{"formula": "ordered K₀.₅Rb₁.₅PdH₂", "sg": "Amm2, no. 38", "case": "-0.8% uniaxial strain along [010]", "xc": "DFT-PBEsol", "E_strain [meV atom⁻¹]": 0.158, "uniaxial stress (tension positive) [GPa]": -0.289}
{"formula": "ordered Al₀.₆Ga₀.₄P₀.₂As₀.₈", "sg": "Imm2, no. 44", "case": "at 2 GPa", "xc": "N12", "mean atomic volume [Å3/atom]": 21.3}
{"formula": "chalcopyrite CuGaTe₂", "case": "+3% uniaxial strain along [110], other dimensions held", "xc": "DFT-HSE06", "nearest-neighbor distance averaged over all atoms [Å]": 2.624, "shortest Te nearest-neighbour distance [Å]": 2.614, "longest Te bond length in the first coordination shell [Å]": 2.673}
{"formula": "Al₂InS₂Se", "sg": "C2/m, no. 12", "xc": "HSE06+D3(BJ)", "arithmetic mean of the Voigt and Reuss shear moduli [GPa]": 16.63, "aggregate Young's modulus Y (VRH) [GPa]": 42.46, "max. Γ phonon freq. (computed cell) [cm⁻¹]": 487.9, "enthalpy of mixing ΔH_mix from the C2/m end members InAl₂S₃ and InAl₂Se₃ [meV atom⁻¹]": -4.164, "Poisson's ratio (Voigt–Reuss–Hill average)": 0.276}
{"formula": "intermetallic Ni₂In₃", "sg": "P-3m1, no. 164", "case": "+0.8% uniaxial strain along [11-20]", "xc": "MACE-MPA-0 (machine-learned potential)", "E_strain [meV atom⁻¹]": 0.384, "uniaxial stress (tension positive) [GPa]": 0.843}
{"formula": "intermetallic NbRu₂Al", "sg": "Fm-3m, no. 225", "case": "+1.5% uniaxial strain along [111], other dimensions held", "xc": "DFT-HSE06", "lowest zone-center optical phonon frequency (negative if imaginary) [cm⁻¹]": 198.2}
{"formula": "intermetallic MgNbPt₂", "sg": "P4/mmm, no. 123", "xc": "DFT-HSE06", "mean density of states in a window of roughly ±0.2 eV centred on EF [states/eV per atom]": 0.261, "arithmetic mean of the Voigt and Reuss shear moduli [GPa]": 99.86, "aggregate Young's modulus Y (VRH) [GPa]": 252.2, "C11 [GPa]": 357.3, "C12 [GPa]": 67.33, "C13 [GPa]": 126.2}
{"formula": "CGa₂Hf₄N", "sg": "P-3m1, no. 164", "xc": "PET-MAD-S 1.6 (machine-learned potential)", "arithmetic mean of the Voigt and Reuss shear moduli [GPa]": 110.6, "aggregate Young's modulus Y (VRH) [GPa]": 265.5, "C11 [GPa]": 289.9, "C12 [GPa]": 76.79, "C13 [GPa]": 76.66, "C33 [GPa]": 289.2}
{"formula": "AuBrCa₂O₂", "sg": "R-3m, no. 166", "xc": "SevenNet-0 (machine-learned potential)", "remark": "without LO-TO splitting", "highest-frequency Γ mode without LO–TO splitting [cm⁻¹]": 516}
{"formula": "Al₃As₂P", "sg": "P6₃mc, no. 186", "case": "-1% uniaxial strain along [1-100]", "xc": "LAK", "theoretical energy gap [eV]": 2.16}
{"formula": "manganese iron germanide Mn₂FeGe", "sg": "F-43m, no. 216", "xc": "HSE12", "remark": "doubtful", "C11 [GPa]": -43.41, "C12 [GPa]": 95.68, "C44 [GPa]": 40.72}
{"formula": "hafnium tantalum carbide Hf₃TaC₄", "sg": "P4/mmm, no. 123", "xc": "PET-MAD-S 1.6 (machine-learned potential)", "remark": "without LO-TO splitting", "highest-frequency Γ mode without LO–TO splitting [cm⁻¹]": 628}
{"formula": "intermetallic HfMoGa", "sg": "I4mm, no. 107", "xc": "DFT-HSE06", "heat of formation [eV/atom]": -0.21}
{"formula": "intermetallic ZrAgCu₄", "sg": "F-43m, no. 216", "xc": "DFT-r2SCAN", "mean density of states in a window of roughly ±0.2 eV centred on EF [states/eV per atom]": 0.523}
{"formula": "rock-salt CaTe", "case": "+3% biaxial strain in the (110) plane", "xc": "DFT-r2SCAN", "density [g/cm^3]": 4.098, "nearest-neighbor distance averaged over all atoms [Å]": 3.215, "shortest Te nearest-neighbour distance [Å]": 3.215, "longest Te bond length in the first coordination shell [Å]": 3.291, "strain perpendicular to the (110) plane [%]": -1.783, "lab value": "unstrained CaTe (B1, Fm-3m): density = 4.33 g/cm³"}
{"formula": "W3RuN4", "sg": "P-3m1", "xc": "DFT-r2SCAN", "heat of formation [eV/atom]": -0.12}
{"formula": "ordered Rb₀.₅K₀.₅MgP", "sg": "P4mm, no. 99", "xc": "PBEsol+D3(BJ)", "mean atomic volume [Å3/atom]": 23.9}
{"formula": "calcium iron silicide CaFe₂Si₂", "sg": "I4/mmm, no. 139", "case": "-1% uniaxial strain along [100]", "xc": "PBEsol+SOC", "theoretical energy gap [eV]": 0.00}
{"formula": "PdSeTe", "sg": "P3m1, no. 156", "xc": "DFT-r2SCAN", "ρph(300 K) in the ab plane [μΩ·cm]": 24.89, "ρc (phonon-limited, 300 K) [μΩ·cm]": 29.92, "e-ph coupling constant": 0.486, "electronic mean free path at room temperature [nm]": 6.412}
{"formula": "Al3AsSb2", "sg": "P3m1", "case": "at 1 GPa", "xc": "DFT-HSE06", "theoretical energy gap [eV]": 1.15}
{"formula": "Fr6H2Br3Cl", "sg": "Cm", "xc": "PET-MAD-S 1.6+D3(BJ) (machine-learned potential)", "heat of formation [eV/atom]": -1.41}
{"formula": "Hf2ScN", "sg": "P63/mmc", "case": "+2.4% uniaxial strain along [11-20], other dimensions held", "xc": "PET-OMAD-S (machine-learned potential)", "remark": "without LO-TO splitting", "highest-frequency Γ mode without LO–TO splitting [cm⁻¹]": 500}
{"formula": "In3AlP2As2", "sg": "Cmm2", "xc": "evGW0@r2SCAN", "theoretical energy gap [eV]": 1.41}
{"formula": "O₄SiSr₂", "sg": "I4/mmm, no. 139", "xc": "SevenNet-l3i5 (machine-learned potential)", "C44 [GPa]": 67.97, "Poisson's ratio (Voigt–Reuss–Hill average)": 0.268, "polycrystalline P-wave velocity [km s⁻¹]": 6.633, "aggregate shear-wave velocity VS [km s⁻¹]": 3.734, "Debye temperature ΘD from the average sound velocity [K]": 534.8}
{"formula": "magnesium aluminum titanium oxide MgAl₂TiO₆", "sg": "R3, no. 146", "case": "-3.6% uniaxial strain along [0001], other dimensions held", "xc": "DFT-HSE06", "theoretical min. direct gap [eV]": 5.242, "E_strain [meV atom⁻¹]": 14.38, "uniaxial stress (tension positive) [GPa]": -14.07}
{"formula": "CdSSb₄Tl₄", "sg": "R3m, no. 160", "xc": "DFT-PBEsol", "mean atomic volume [Å3/atom]": 34.4}
{"formula": "ordered Ba₀.₂Sr₀.₄Ca₀.₄O", "sg": "C2/m, no. 12", "xc": "MACE-MPA-0+D3(BJ) (machine-learned potential)", "mean atomic volume [Å3/atom]": 16.6}
{"formula": "intermetallic ZrAuGa₂", "sg": "P4/mmm, no. 123", "xc": "DFT-r2SCAN", "lowest zone-center optical phonon frequency (negative if imaginary) [cm⁻¹]": 59.63}
{"formula": "tetragonal SiS2", "sg": "I-42d", "case": "+0.5% uniaxial strain along [100]", "xc": "PET-OMat-S (machine-learned potential)", "E_strain [meV atom⁻¹]": 0.052, "uniaxial stress (tension positive) [GPa]": 0.148}
{"formula": "intermetallic Rh₆CuNiAl₄", "sg": "I4/mmm, no. 139", "case": "-1.5% biaxial strain in the (100) plane", "xc": "DFT-PBEsol", "mean density of states in a window of roughly ±0.4 eV centred on EF [states/eV per atom]": 0.694, "spin polarization near EF [%]": -25.05, "maximum spin magnetic moment on a single atom [μ_B]": 0.882, "E_strain [meV atom⁻¹]": 7.890, "mean biaxial stress (tension positive) [GPa]": -6.721}
{"formula": "BeHg₃S₂Se₂", "sg": "Fmm2, no. 42", "case": "-1% biaxial strain in the (001) plane", "xc": "DFT-PBEsol", "mean atomic volume [Å3/atom]": 23.3}
{"formula": "barium cadmium aluminum oxide Ba₂CdAl₂O₆", "sg": "C2/m, no. 12", "xc": "MACE-MPA-0 (machine-learned potential)", "mean atomic volume [Å3/atom]": 16.4}